Computed values

Calculations on the initial uptake of MoCl5 with no inhibitor on uncovered Mo(110) compared with a NH2/NH3 (3:1)-terminated AlN(0001) surface, one group per top Al atom (precursor at 10 Pa) with transition-state theory on r²SCAN+rVV10 (no better than guessing on published processes) (remark: this method missed its lab check on sticking probabilities; first steps on ideal surfaces, not a film's selectivity; this approach missed its lab check on selectivity; uptake on AlN may be too low; uptake on Mo(110) may be too high) yield a log10 of the uptake rate on Mo(110) over that on AlN (250 °C) of 3.2, a log10 of the uptake rate on Mo(110) over that on AlN (400 °C) of 3.6 and a log10 of the uptake rate on Mo(110) over that on AlN (550 °C) of 3.8.